Computed values

compound	space group	system	lab value	method	result
cesium potassium silver antimonide Cs3K2AgSb2	#166	-	-	DFT (r2SCAN)	lowest ω_opt(Γ) (< 0 if imaginary) 34.64 1/cm; ⟨ε∞⟩ 6.109; directionally averaged long-wavelength refractive index 2.472
francium zinc fluoride Fr2ZnF5	#123	+1% axial strain in the [110] direction	-	PET-MAD-S 1.6 (machine-learned potential)	lowest ω_opt(Γ) (< 0 if imaginary) 38.09 1/cm
rhombohedral BN	-	-	BN (cubic, F-43m): thermal conductivity = 740 W/(m K) (296 K)	r2SCAN+rVV10	lowest ω_opt(Γ) (< 0 if imaginary) 761.8 1/cm; mean κ_lat (T = 300 K) 260.1 W m⁻¹ K⁻¹; average κL at 300 K (isotopically pure) 324.0 W m⁻¹ K⁻¹
Be2Zn3CdSe2Te4	#5	-2% axial strain in the [100] direction	-	DFT (r2SCAN)	lowest ω_opt(Γ) (< 0 if imaginary) 45.77 1/cm
MgMoN2	P63mc	-	-	DFT (r2SCAN)	lowest ω_opt(Γ) (< 0 if imaginary) -78.55 1/cm
AcZn2VN4	I-42m	-1% uniaxial strain along [001]	-	DFT (r2SCAN)	lowest ω_opt(Γ) (< 0 if imaginary) 139.1 1/cm; ⟨ε∞⟩ 8.139; directionally averaged long-wavelength refractive index 2.853
V7Re	I4/mmm	-	-	PET-OMat-S (machine-learned potential)	lowest ω_opt(Γ) (< 0 if imaginary) 133.5 1/cm
Sn2Ge3Si3	#35	-	-	DFT (r2SCAN)	lowest ω_opt(Γ) (< 0 if imaginary) 68.99 1/cm
PSF3	#31	P = 1.5 GPa	-	PET-MAD-S 1.6+D3(BJ) (machine-learned potential)	lowest ω_opt(Γ) (< 0 if imaginary) 57.54 1/cm
Sr2GaTaO6	I4/m	-	-	DFT (r2SCAN)	lowest ω_opt(Γ) (< 0 if imaginary) 17.87 1/cm; mean κ_lat (T = 300 K) 4.559 W m⁻¹ K⁻¹; phonon thermal conductivity κph in the plane normal to c at 300 K 4.236 W m⁻¹ K⁻¹; lattice thermal conductivity κL along c at 300 K 5.205 W m⁻¹ K⁻¹; average κL at 300 K (isotopically pure) 4.567 W m⁻¹ K⁻¹
ScBr3	Pm-3m	-	-	r2SCAN+D3(BJ)	lowest ω_opt(Γ) (< 0 if imaginary) 47.48 1/cm; ⟨ε∞⟩ 3.957; directionally averaged long-wavelength refractive index 1.989; birefringence n∥ − n⊥ relative to the optic axis 0.000
InAl2P2Sb	#119	P = 4 GPa	-	DFT (r2SCAN)	lowest ω_opt(Γ) (< 0 if imaginary) 71.55 1/cm; mean κ_lat (T = 300 K) 31.94 W m⁻¹ K⁻¹; phonon thermal conductivity κph in the plane normal to c at 300 K 36.08 W m⁻¹ K⁻¹; average κL at 300 K (isotopically pure) 32.30 W m⁻¹ K⁻¹